Simulation summary

| crystal | space group | system | method | remark | isotropic ²⁷Al hyperfine coupling a [MHz] | axial ²⁷Al hyperfine coupling b (A∥ = a + 2b) [MHz] |
|---|---|---|---|---|---|---|
| wurtzite aluminum nitride | - | mercury substitutional on aluminum, charge +1, spin 1, about Cs symmetry, nucleus: Al with 4 N at 1.88 to 1.90 Å, 1.9 Å from the atom with the most spin | PBEsol on HSE06 geometries | the isotropic part lacks core polarization | -6.00 | 0.43 |
| θ-Al2O3 | C2/m | Ga on Al's site next to a vacancy of Al, charge -2, spin 1/2, on the Al site with 4 O at a mean 1.77 Å and the Al site with 4 O at a mean 1.77 Å, about C1 symmetry, nucleus: Al with 6 O at 1.81 to 2.09 Å, part of the defect, 6.33 Å from the atom with the most spin | DFT-HSE06 | the isotropic part lacks core polarization | -0.03 | 0.07 |